Calculated properties

With HSE06, we obtain for the lutetium-tin pair (Lu$_\text{Hf}$–Sn$_\text{Hf}$) in monoclinic HfO$_2$ in No. 14 (charge +1, spin 1, about C1 symmetry, nucleus: O with 3 Hf at 2.03 to 2.16 Å, 2.79 Å from the atom with the most spin) an isotropic ¹⁷O HFCC of -3.70 MHz, a uniaxial hyperfine constant b of the oxygen-17 nucleus (A∥ = a + 2b) of -4.25 MHz, an e²qQ/h for ¹⁷O of -1.21 MHz, an asymmetry parameter η of 0.55, a spin density integrated over the atom's Voronoi cell of 0.048 electrons and a site-projected net spin of s character (PAW sphere) of 0.001 electrons.